Relaxed structures from a DFT study of interstitial O near the interface of SiO2 on the polar faces of 4H-SiC

They can include metastable forms and reference structures, such as a clean host or a free molecule. Learned potentials proposed many of the starting structures, and made any amorphous part.

A periodic cell (C182H16O127Si240, charge +2), relaxed in HSE06:
565
Lattice="10.6704 11.089 0 -11.524 11.089 0 -0.8096 0.6209 25.9901" pbc="T T T"
C 4.059 4.634 0.519
C 3.629 15.723 0.512
C 3.166 7.625 0.64
C 2.739 18.713 0.641
C 0.969 5.301 0.734
C -4.944 6.863 0.715
C 6.154 6.863 0.719
C -2.826 9.032 0.718
C 8.272 9.031 0.716
C 7.535 12.135 0.743
C -6.59 12.723 0.666
C 4.505 12.723 0.659
C 0.541 16.389 0.74
C 1.887 2.381 0.776
C -1.084 3.052 0.803
C -1.914 6.068 0.816
C 0.18 8.291 0.818
C -5.793 9.818 0.799
C 5.304 9.817 0.795
C -8.78 10.56 0.777
C 2.315 10.562 0.774
C -0.675 11.204 0.786
C 10.424 11.202 0.782
C -3.562 12.136 0.752
C 1.457 13.471 0.778
C -1.512 14.142 0.812
C -4.492 14.979 0.799
C 6.604 14.979 0.79
C -2.34 17.157 0.824
C -0.245 19.378 0.822
Si 2.751 5.852 1.179
Si -7.897 13.987 1.246
Si 3.198 13.988 1.242
Si 2.323 16.941 1.181
Si -6.223 8.086 1.342
Si 4.874 8.086 1.342
Si -4.065 10.328 1.286
Si 7.032 10.327 1.28
Si -5.789 16.219 1.306
Si 5.306 16.218 1.3
Si 0.606 3.58 1.395
Si -2.362 4.32 1.398
Si -0.228 6.585 1.444
Si -3.246 7.321 1.357
Si 1.893 8.82 1.352
Si -1.119 9.501 1.39
Si -7.064 11.044 1.375
Si 4.032 11.044 1.37
Si -10.066 11.751 1.392
Si 1.03 11.752 1.394
Si -4.928 13.265 1.368
Si 6.168 13.265 1.358
Si 0.178 14.669 1.403
Si -2.788 15.409 1.409
Si -3.672 18.411 1.361
Si 1.467 19.907 1.356
Si -1.544 20.589 1.388
Si -1.893 12.455 1.516
Si 9.205 12.454 1.508
Si -0.654 17.673 1.452
C 2.751 5.843 3.134
C 2.321 16.932 3.138
C -3.223 7.32 3.241
C -6.221 8.073 3.227
C 4.877 8.072 3.229
C 1.904 8.806 3.24
C -4.064 10.315 3.207
C 7.033 10.312 3.201
C 4.034 11.037 3.249
C 6.166 13.241 3.245
C -7.903 13.987 3.175
C 3.191 13.989 3.172
C -5.796 16.201 3.21
C 5.298 16.201 3.202
C -3.649 18.407 3.247
C 1.478 19.893 3.246
C 0.619 3.609 3.273
C -2.363 4.358 3.271
C -0.223 6.572 3.298
C -1.1 9.523 3.272
C -7.062 11.037 3.256
C -10.056 11.757 3.272
C 1.04 11.759 3.275
C 9.174 12.477 3.343
C -4.93 13.242 3.255
C 0.19 14.699 3.282
C -2.79 15.447 3.284
C -0.65 17.66 3.307
C -1.525 20.61 3.271
C -1.924 12.479 3.353
Si 2.34 4.126 3.823
Si 4.447 6.341 3.828
Si -4.507 8.572 3.838
Si 6.592 8.572 3.84
Si 4.881 14.477 3.844
Si 1.912 15.215 3.83
Si 4.02 17.43 3.826
Si 0.209 1.896 3.924
Si -0.654 4.844 3.893
Si -3.662 5.595 3.854
Si 1.496 7.072 3.851
Si -1.518 7.804 3.89
Si -7.491 9.307 3.87
Si 3.605 9.308 3.865
Si 0.617 10.026 3.883
Si -2.373 10.753 3.909
Si 8.725 10.751 3.901
Si -5.354 11.52 3.871
Si 5.743 11.519 3.862
Si -8.34 12.268 3.861
Si 2.757 12.269 3.858
Si -0.218 12.986 3.932
Si -3.227 13.723 3.904
Si 7.87 13.723 3.891
Si -6.215 14.477 3.851
Si -1.08 15.933 3.905
Si -4.088 16.684 3.864
Si 1.069 18.161 3.86
Si -1.944 18.893 3.895
Si 0.191 21.115 3.884
C 2.343 4.125 5.737
C -3.657 5.597 5.748
C 4.455 6.341 5.738
C 1.493 7.074 5.747
C -4.508 8.568 5.74
C 6.592 8.564 5.745
C 4.884 14.471 5.746
C 1.911 15.214 5.747
C 4.024 17.433 5.732
C 0.2 1.898 5.799
C -0.656 4.85 5.773
C -1.514 7.808 5.773
C -7.49 9.305 5.767
C 3.606 9.305 5.761
C 0.62 10.03 5.778
C -2.374 10.76 5.795
C 8.724 10.755 5.783
C -5.354 11.511 5.769
C 5.742 11.507 5.755
C -8.341 12.262 5.765
C 2.757 12.263 5.762
C -0.228 12.988 5.81
C -3.228 13.724 5.79
C 7.869 13.722 5.773
C -6.212 14.47 5.756
C -1.084 15.939 5.79
C -4.082 16.685 5.763
C 1.063 18.162 5.761
C -1.939 18.897 5.782
C 0.195 21.119 5.78
Si 0.639 3.629 6.376
Si -2.371 4.362 6.368
Si 2.76 5.844 6.375
Si -0.217 6.579 6.364
Si -3.234 7.328 6.358
Si -6.213 8.067 6.367
Si 4.883 8.069 6.362
Si 1.907 8.798 6.381
Si -1.087 9.531 6.395
Si -4.083 10.278 6.396
Si 7.014 10.281 6.388
Si -7.061 11.028 6.39
Si 4.037 11.028 6.382
Si -10.043 11.759 6.4
Si 1.057 11.756 6.398
Si -1.944 12.49 6.398
Si 9.151 12.486 6.38
Si -4.939 13.232 6.388
Si 6.158 13.228 6.371
Si -7.914 13.98 6.382
Si 3.187 13.982 6.382
Si 0.208 14.716 6.393
Si -2.797 15.451 6.383
Si -5.794 16.197 6.366
Si 5.302 16.201 6.356
Si 2.336 16.933 6.382
Si -0.647 17.668 6.38
Si -3.656 18.416 6.368
Si 1.481 19.888 6.388
Si -1.512 20.624 6.394
C -2.366 4.359 8.248
C -0.213 6.583 8.242
C -3.236 7.334 8.235
C 5.299 16.203 8.242
C 0.645 3.629 8.257
C 2.756 5.843 8.274
C -6.211 8.066 8.265
C 4.884 8.069 8.26
C -9.189 8.799 8.283
C 1.907 8.798 8.274
C -1.086 9.536 8.281
C -4.083 10.281 8.29
C 7.014 10.285 8.282
C -7.061 11.024 8.291
C 4.036 11.024 8.282
C -10.044 11.761 8.294
C 1.056 11.758 8.289
C -1.945 12.493 8.285
C 9.151 12.482 8.255
C -4.94 13.226 8.286
C 6.154 13.218 8.256
C -7.912 13.972 8.285
C 3.188 13.976 8.283
C 0.207 14.716 8.287
C -2.794 15.45 8.274
C -5.792 16.195 8.266
C 2.333 16.932 8.283
C -0.646 17.67 8.271
C -3.654 18.419 8.259
C -1.508 20.629 8.282
Si -1.057 3.108 8.842
Si -1.935 6.116 8.817
Si 6.566 14.949 8.828
Si 1.048 5.347 8.901
Si -4.932 6.832 8.882
Si -7.906 7.568 8.911
Si 3.185 7.567 8.902
Si 0.199 8.3 8.891
Si -2.8 9.044 8.896
Si -5.789 9.783 8.917
Si 5.309 9.79 8.909
Si -8.765 10.526 8.911
Si 2.336 10.521 8.903
Si -11.76 11.272 8.902
Si -0.657 11.262 8.896
Si -3.651 12.002 8.913
Si 7.449 12.014 8.906
Si -6.644 12.742 8.937
Si 4.458 12.743 8.931
Si -9.616 13.491 8.919
Si 1.489 13.486 8.913
Si -1.5 14.212 8.886
Si -4.513 14.952 8.864
Si -7.503 15.695 8.896
Si 3.611 15.698 8.911
Si 0.633 16.438 8.909
Si -2.362 17.189 8.853
Si -5.366 17.929 8.867
Si -0.226 19.395 8.896
Si -3.223 20.15 8.882
C -1.042 3.092 10.704
C -1.935 6.12 10.666
C 6.558 14.939 10.68
C -2.367 17.189 10.741
C 1.046 5.341 10.812
C -4.931 6.831 10.78
C -7.902 7.57 10.819
C 3.19 7.567 10.81
C 0.196 8.291 10.782
C -2.8 9.043 10.792
C -5.789 9.784 10.824
C 5.311 9.79 10.816
C -8.767 10.528 10.802
C 2.335 10.519 10.793
C -11.762 11.279 10.796
C -0.657 11.267 10.787
C -3.644 12.005 10.825
C 7.454 12.02 10.818
C -9.614 13.499 10.829
C 1.491 13.49 10.817
C -1.498 14.208 10.797
C -4.514 14.948 10.756
C -7.511 15.693 10.805
C 3.615 15.698 10.819
C 0.633 16.432 10.821
C -5.366 17.931 10.766
C -0.23 19.389 10.792
C -3.222 20.161 10.78
C -6.644 12.742 10.876
C 4.457 12.74 10.863
Si -2.363 4.354 11.084
Si -2.796 15.454 11.268
Si -5.802 16.192 11.309
Si -3.65 18.437 11.309
Si -1.509 1.43 11.449
Si 0.6 3.621 11.45
Si -5.32 5.094 11.381
Si 2.745 5.85 11.44
Si -0.262 6.559 11.388
Si -3.214 7.295 11.38
Si 4.886 8.077 11.444
Si -9.191 8.804 11.412
Si 1.894 8.799 11.407
Si -1.081 9.531 11.381
Si -4.079 10.266 11.432
Si 7.014 10.301 11.427
Si -10.05 11.767 11.404
Si 1.058 11.755 11.388
Si -1.928 12.48 11.424
Si -4.922 13.232 11.438
Si 6.182 13.26 11.443
Si 0.211 14.703 11.431
Si 2.352 16.936 11.446
Si -0.659 17.662 11.385
Si -1.502 20.644 11.386
Si -6.193 8.059 11.459
Si -7.076 10.992 11.479
Si 4.023 11.003 11.471
Si -7.93 13.987 11.499
Si 3.185 13.991 11.49
C -2.354 4.334 12.808
C 1.065 11.752 13.244
C -2.818 15.469 13.166
C -5.791 16.191 13.207
C -3.644 18.435 13.232
C -5.273 5.082 13.26
C 2.761 5.863 13.347
C -0.289 6.525 13.289
C -3.195 7.262 13.275
C -9.21 8.806 13.287
C 1.876 8.793 13.281
C -1.074 9.541 13.251
C -4.077 10.268 13.321
C 7.015 10.303 13.316
C -10.044 11.769 13.26
C -0.681 17.64 13.297
C -1.505 20.646 13.258
C -1.511 1.45 13.427
C 0.564 3.621 13.4
C -6.175 8.055 13.402
C 4.903 8.071 13.385
C -7.079 10.975 13.403
C 4.022 10.985 13.396
C -1.916 12.49 13.385
C -4.9 13.242 13.394
C 6.199 13.272 13.374
C 0.189 14.688 13.363
Si -4.095 16.718 13.445
C 2.37 16.95 13.353
C -7.932 14.015 13.473
C 3.17 14.009 13.457
Si -0.903 4.788 13.839
Si -3.453 5.431 13.785
Si -1.504 7.801 13.841
Si -3.17 13.773 13.819
Si -1.129 15.92 13.829
Si -1.917 18.919 13.829
Si -2.738 2.881 13.87
Si -6.526 6.298 13.918
Si 4.492 6.336 13.905
Si 1.403 7.076 13.89
Si 6.621 8.585 13.945
Si 0.62 10.035 13.872
Si -10.472 10.053 13.882
Si -2.363 10.726 13.914
Si 8.728 10.779 13.926
Si 1.037 18.182 13.895
Si 0.226 1.873 13.992
Si 2.231 4.2 14.041
Si -4.431 8.511 13.956
Si -7.535 9.211 14.039
Si 3.541 9.229 14.028
Si -5.365 11.476 13.974
Si 5.739 11.538 13.965
Si -8.364 12.231 13.966
Si 2.744 12.236 13.956
Si -0.17 12.928 13.959
Si -6.172 14.503 13.954
Si 4.936 14.508 13.957
Si 1.861 15.283 14.033
C -2.374 4.404 15.127
H 1.255 7.151 15.339
H 0.841 18.241 15.338
O -6.302 6.159 15.544
O 4.801 6.17 15.512
O -1.557 7.94 15.468
O -10.433 10.212 15.523
O 0.67 10.214 15.512
O -2.356 10.503 15.546
O 8.736 10.484 15.549
O -2.572 14.33 15.507
O -2.033 18.979 15.453
O 0.429 1.656 15.648
O 1.961 4.496 15.646
O -4.104 8.558 15.582
O 6.975 8.551 15.561
O 3.325 8.936 15.64
O -5.456 11.529 15.583
O 5.637 11.534 15.578
O -8.576 12.109 15.59
O 2.519 12.123 15.581
O -0.007 12.735 15.621
O 5.096 14.72 15.583
O -5.885 14.784 15.552
C -1.705 15.232 15.576
O 1.522 15.581 15.636
O -7.773 8.928 15.651
Si -2.61 8.991 16.127
Si -3.057 20.073 16.118
H -2.391 4.444 16.212
Si -10.001 11.629 16.223
Si 1.103 11.625 16.213
Si -6.331 16.028 16.502
Si 4.759 16 16.515
H -1.344 15.422 16.591
H -0.7 1.787 17.102
Si 2.395 5.131 17.083
O 2.463 6.744 17.07
Si -8.03 8.239 17.118
Si 3.075 8.249 17.109
Si 5.792 11.836 17.147
H -1.235 12.675 17.061
Si 1.965 16.219 17.082
O 2 17.832 17.073
Si -5.336 11.81 17.161
O 7.02 12.863 17.321
O -7.646 15.624 17.33
O -4.114 12.836 17.363
O 3.436 15.641 17.367
O -5.265 16.403 17.642
O -4.843 5.282 17.655
O -2.356 8.938 17.691
O -6.678 12.528 17.721
O 4.453 12.538 17.742
O -2.781 19.995 17.674
O -6.581 8.163 17.806
O 4.532 8.194 17.785
O 6.074 10.397 17.848
O -9.88 11.486 17.818
O 1.209 11.486 17.808
O -1.09 1.539 17.948
O -5.063 10.377 17.86
O 2.069 9.096 18.047
O -1.544 12.595 17.968
O -9.03 9.092 18.056
O 1.524 4.595 18.327
O 1.057 15.664 18.298
Si -2.948 13.227 18.408
Si 8.173 13.245 18.39
O -2.389 3.778 18.504
O -2.812 14.857 18.488
Si 5.573 9.073 18.64
O -2.156 6.473 18.709
Si -5.539 9.045 18.655
O -2.595 17.543 18.698
Si -2.715 7.977 18.94
Si -9.626 10.315 18.942
Si 1.467 10.313 18.935
Si -3.144 19.056 18.937
O -4.326 8.057 19.043
O -4.753 19.155 19.041
Si -6.988 13.292 19.124
Si 4.112 13.303 19.136
Si -5.663 16.119 19.237
Si -5.229 5.035 19.253
O -8.54 13.695 19.272
O 2.55 13.698 19.252
O -6.047 14.561 19.351
O 5.041 14.572 19.395
Si -2.409 5.066 19.488
Si -2.845 16.141 19.489
O 0.059 10.014 19.648
Si 1.445 14.798 19.638
Si 1.884 3.713 19.657
H -6.283 5.928 19.722
H -6.723 17.003 19.709
O -0.363 21.102 19.657
O 7.736 12.548 19.78
O -3.369 12.571 19.816
O -6.246 9.54 20.002
O 4.857 9.566 19.981
O -3.885 5.221 20.131
O 2.504 10.654 20.148
O -4.323 16.296 20.123
O 0.525 3.013 20.179
O -8.586 10.659 20.152
O 0.09 14.097 20.173
O -2.056 8.591 20.261
O -6.557 12.242 20.261
O 4.512 12.258 20.287
O -2.468 19.662 20.251
O -1.321 4.842 20.65
O -1.757 15.92 20.646
Si -7.04 10.763 20.672
Si 4.049 10.768 20.672
Si -1.01 9.682 20.817
O 1.997 15.756 20.849
Si -1.438 20.767 20.817
O 2.439 4.655 20.879
Si -0.515 3.591 21.293
O -1.855 10.97 21.307
O 9.229 10.96 21.299
Si -2.849 12.249 21.306
Si 8.24 12.245 21.28
Si -0.939 14.677 21.297
O -1.549 2.444 21.731
O 1.057 6.691 21.766
O -1.967 13.536 21.754
O 0.625 17.786 21.76
O -0.236 9.007 22.066
O -0.673 20.096 22.074
Si 1.656 5.241 22.181
O -6.58 10.695 22.221
O 4.516 10.679 22.218
O -4.171 12.024 22.229
O 6.917 12.022 22.206
Si 1.233 16.338 22.165
O 0.417 4.209 22.485
O -0.003 15.303 22.478
Si 0.2 7.63 22.766
Si -0.23 18.719 22.769
Si -5.475 11.529 23.08
Si 5.621 11.526 23.068
O -1.12 6.789 23.224
O -1.547 17.873 23.228
O 2.534 5.492 23.516
O 2.119 16.583 23.495
O 4.792 12.654 23.844
O -6.299 12.66 23.853
O 1.15 7.92 24.049
O -2.264 4.462 24.128
O -2.692 15.551 24.136
O 0.723 19.005 24.05
O -7.403 14.79 24.249
O 3.694 14.789 24.243
O -1.34 2.032 24.34
O -6.021 5.995 24.328
O -7.163 8.186 24.289
O -4.42 8.248 24.308
O 3.936 8.189 24.291
O -4.941 10.648 24.309
O 6.164 10.65 24.299
O -1.767 13.125 24.348
O -6.45 17.085 24.332
O -4.847 19.335 24.309
O -8.718 10.117 24.355
O 2.378 10.12 24.354
O -2.392 10.384 24.363
O -11.098 11.25 24.357
O -0.005 11.25 24.358
O -8.896 12.672 24.391
O 2.196 12.675 24.386
O -2.814 21.468 24.362
Si -1.504 5.877 24.493
Si -1.931 16.965 24.5
Si -7.845 16.263 24.621
Si 3.254 16.264 24.611
Si -5.78 7.517 24.838
Si 5.316 7.517 24.84
Si -8.658 8.563 24.78
Si 2.439 8.566 24.779
Si -7.444 13.294 24.77
Si 3.651 13.292 24.763
Si -3.786 9.676 24.854
Si 7.314 9.675 24.85
Si -9.598 11.323 24.924
Si 1.496 11.325 24.922
Si -1.468 11.632 24.914
Si 9.632 11.63 24.909
Si -2.3 3.123 25.069
Si -2.728 14.213 25.078
O -0.097 5.666 25.314
O -0.525 16.753 25.321
O -2.539 6.766 25.375
O -4.076 13.233 25.368
O 7.02 13.232 25.36
O -2.966 17.853 25.383
H 0.997 3.01 25.672
H -0.651 8.869 25.714
H 4.464 10.447 25.692
H -6.632 10.451 25.697
H 0.562 14.102 25.675
H -5.27 15.588 25.695
H 5.824 15.588 25.685
H -1.074 19.951 25.718
